tetragonal Ga$_2$SnTe(110) surface in I-42d, 8.7 Å film by HLE16 -> IP 5.46 eV
hexagonal Mg$_2$Ga(0001) surface in P6$_3$/mmc, 14.4 Å film by HSE12 (remark: doubtful: it includes the strain energy of another functional's geometry) -> surface energy γ 0.60 J/m^2
Rh2Ga2Ge in P-3m1 by DFT-PBEsol -> elastic stiffness constant C$_{33}$ 231.7 GPa, elastic stiffness constant C$_{44}$ 48.51 GPa, Poisson's ratio (Voigt–Reuss–Hill average) 0.364, longitudinal wave velocity of the polycrystalline aggregate 4.955 km/s, v$_t$ (polycrystal) 2.293 km/s, Debye temperature Θ$_D$ from the average sound velocity 309.2 K
monoclinic Ca$_6$O$_5$F(010) surface in C2/m, 15.2 Å film by HISS -> electron work function 3.06 eV
monoclinic Ba$_2$YZrO$_6$ in C2/m, S atom occupying an O lattice site ($\mathrm{S_{O}}$) (5-fold site), 1 in 18 by OFR2 (remark: doubtful: it includes the strain energy of another functional's geometry) -> substitution energy E$_{sub}$ 2.69 eV
Y2Fe3Al in P63/mmc, (10-10) surface, 13.4 Å film by DFT-PBEsol -> magnetic moment per atom 0.76 μ_B/atom
rhombohedral LaSc$_3$O$_6$ in R3 by DFT-HSE06 -> calculated width of the largest electronic gap close to E$_F$ 6.062 eV, calculated highest occupied to lowest unoccupied eigenvalue gap 6.062 eV
T-yttrium niobate(101) surface, 9.3 Å film by DFT-r2SCAN -> IP 5.71 eV
tetragonal YUO$_4$ in I4$_1$/amd, Pa atom occupying a U lattice site ($\mathrm{Pa_{U}}$), 1 in 4 by TM (remark: doubtful) -> DOS near E$_F$ (about ±0.4 eV) 0.418 states/eV per atom, spin polarisation in the vicinity of the Fermi level 87.73 %
YScPd2 in Fm-3m by SevenNet-l3i5 (machine-learned potential) -> minimum optical phonon frequency ω$_{min}$ at the Γ point (imaginary modes negative) 12.62 cm-1
hexagonal CaZnGe in P-62m by DFT-PBEsol -> minimum optical phonon frequency ω$_{min}$ at the Γ point (imaginary modes negative) 97.44 cm-1
Y5TaNbO12 in C2 by DFT-r2SCAN -> V/N 13.4 Å^3/atom